crystal, case, method, remark, result
bixbyite (Ia-3) In2O3 with a hydroxylated (111) face carrying bridging OH at an areal density of 3.4 nm⁻², "N atom (in C8H25HfN4; bonded to H, 2 C and Hf; donating an H bond to O) of reacted Hf(NMe2)4 (turned into C8H25HfN4 (with H from the slab, on In and O)), adsorbate coverage of 0.56 per nm²", r2SCAN ΔSCF on r2SCAN+rVV10 geometries, "its lab check passed, but had no case like this; other products may be lower", BE(N 1s) relative to E_vac of the surface prior to adsorption (single-line experimental calibration) 403.49 eV
"HfO2(-111) (monoclinic, hydroxylated, 2.3 terminal OH nm⁻² + 2.3 bridging OH nm⁻²)", "C atom (in C6H18N3Zr; bonded to 3 H and N; one of 6 alike) of the adsorbed product of the step O-H* + Zr(NMe2)4 → O-Zr(NMe2)3* + HNMe2, adsorbate coverage of 0.76 per nm²", HSE06 ΔSCF on r2SCAN+rVV10 geometries, not checked against measurements; the product may have lower forms, ΔE_B(C 1s) referenced to the mean of 8 C atoms bonded to 3 H and N in gas-phase TDMAZ -0.18 eV
"Ru(0001) with 0.25 ML of O in hcp hollows, (2×2)", "band of the symmetric Ru-C stretch of CH2 bonded to C and two Ru (mixed with the skeletal bend at CH2 bonded to C and two Ru; one mode per cell) at the reacting site after the step ZnEt2 → ZnEt* + Et*, computational cell 1.0 nm² in area", r2SCAN+rVV10, not checked against measurements; the product may have lower forms, infrared intensity per cell for polarization perpendicular to the surface 0.0 km/mol
a-As2Se3, "reaction Se-Se + H2 → Se-H + H-Se of one molecule with one Se-Se bond, at one 2.37 Å bond picked for a low transition state, with the attacked Se bonded to 1 Se and 1 As, and the leaving Se to 1 Se and 1 As at an angle of 86° to the bond, at the transition state", r2SCAN+rVV10, a learned potential made the glass; other bonds change too, imaginary frequency ν‡ with the rest of the glass network frozen 239 cm-1; attacked selenium to leaving selenium distance 3.96 Å; Se···H separation of the attacked centre and the guest molecule's attacking atom 1.85 Å; distance of the transferred hydrogen from the incoming molecule's attacking hydrogen 0.86 Å; distance between the leaving-group selenium and the transferring hydrogen 1.95 Å
"Si0.5Ge0.5(100), with OH on each dimer's Si and H on its Ge, on alternate sides of the row", "band of the skeletal bend at Hf bonded to three N and O (mixed with the torsion of CH3 bonded to N; skeletal bend at N bonded to two C and Hf; one mode per cell) at the reacting site after the step O-H* + Hf(NMe2)4 → O-Hf(NMe2)3* + HNMe2, 1.2 nm² cell", DFT (PBEsol), not checked against measurements; one random arrangement of the alloy; the product may have lower forms, infrared intensity per cell for polarization perpendicular to the surface 3.6 km/mol
aluminum nitride, "Be-for-Al substitution complexed with H at an interstitial site, charge -1, spin 1/2, about Cs symmetry, nucleus: N with 1 Be at 1.86 Å, 3 Al at 1.87 to 1.91 Å and 1 H at 2.01 Å, 2.01 Å from the atom with the most spin, mean of 2 alike", PBEsol on HSE06 geometries, this charge is never the stable one, ¹⁴N Fermi contact hyperfine constant 16.8 MHz; dipolar hyperfine coupling T of ¹⁴N (A∥ = A_iso + 2T) 4.41 MHz; C_Q(¹⁴N) 0.35 MHz; atomic spin population (Voronoi partitioning) 0.086 electrons
"CoH(PF3)4 adsorbed on the I-precovered (3.8 nm⁻²), Co/Si-terminated CoSi(100) surface", slab area 1.56 × 10⁻¹⁴ cm² per cell, rev-vdW-DF2, this method missed its lab check on clean surfaces; the search may have missed a lower arrangement of the layer, binding energy to the surface (negative if bound) -0.70 eV; adsorption energy difference from the bare surface (positive if weaker) 0.01 eV
AlH2(N(CH3)2)/Ni2Al3(10-11) (Al-terminated), -, rev-vdW-DF2, -, shortest bond from adsorbate Al to surface Al 2.53 Å; shortest N–Al bond length between adsorbate and surface 2.02 Å; shortest H–Al bond length between adsorbate and surface 1.75 Å; d(Al–N) in the adsorbate 2.00 Å; largest C-N bond length inside the adsorbate 1.49 Å; largest Al-H bond length inside the adsorbate 1.80 Å